According to HSE06, Pt substituting for Mo in free-standing monolayer 2H-MoTe2 (remark: such values missed their lab check) has an ε(0/-) − Ev of 1.08 eV, an Ec − ε(0/-) of 0.49 eV and a position of the 0/-1 defect transition level relative to E_vac of -4.13 eV.
At the r2SCAN level, the point defect Ru_Zr in monoclinic ZrO2 [No. 14] (spin magnetic moments of 1 and 0 μB in charge states -3 and -4, respectively, metastable in charge state -3) (remark: one charge is never the lowest (negative U); a lower electronic state was found; one vibration describes it poorly; such values missed their lab check) shows a Huang–Rhys factor in charge state -3, starting from the geometry of charge state -4 of 47, an effective harmonic phonon energy of the q = -3 potential energy curve in the -3/-4 configuration coordinate diagram of 27 meV, a Huang–Rhys factor in charge state -4, starting from the geometry of charge state -3 of 42 and an effective harmonic phonon energy of the q = -4 potential energy curve in the -3/-4 configuration coordinate diagram of 27 meV.
According to optB88-vdW//rev-vdW-DF2, CH2CO* → CH2* + CO* on Rh(211) (remark: the same calculation in rev-vdW-DF2 missed its lab check) has an activation energy (Ea) relative to the adsorbed reactant state of 0.29 eV and an apparent activation barrier, referenced to the gas-phase reactant of -1.70 eV.
At the vdW-DF2 level, HBr(ads) on clean Co(0001) (associative (non-dissociative) adsorption at 1.19 nm⁻²) (remark: the same calculation in r2SCAN+rVV10 missed its lab check; at best metastable, as a reacted form is lower in r2SCAN+rVV10) shows an electronic adsorption energy ΔE_ads, exothermic negative of -0.21 eV.